DFT results

According to HSE06 hybrid DFT, a vacancy–La defect pair (VO–LaZr) in ordered Hf0.5Zr0.5O2 [Pc, #7] (ordered alloy structure) has a (+2/+1) charge transition level above the VBM of 0.44 eV, a (+2/+1) charge transition level below the CBM of 5.15 eV, a (+1/0) charge transition level above the VBM of 3.93 eV, a (+1/0) charge transition level below the CBM of 1.65 eV, a (0/-1) charge transition level above the VBM of 4.55 eV and a (0/-1) charge transition level below the CBM of 1.04 eV.
At the HSE06 hybrid DFT level, a Li–C defect pair (Li_i–C_O) in β-gallia [C2/m, #12] shows a defect magnetic moment μ in the q = +1 state of 0 μ_B and a defect magnetic moment μ in the q = -1 state of 0 μ_B.
At the HSE06 hybrid DFT level, vacancy-mediated S diffusion on the N sublattice in Si3N4 (silicon nitride) [P6_3/m, #176] (β-phase, +2 charge state) shows a migration barrier in all three dimensions of 5.14 eV and a peak energy of the highest guest-atom jump of 5.14 eV.
At the r2SCAN+rVV10 with HSE06 band edges level, a N-on-O substitution (NO) in Ba3Sb2O [Pbam, #55] shows a number of unpaired electrons in the 0 charge state of 1 and a number of unpaired electrons in the -1 charge state of 0.00.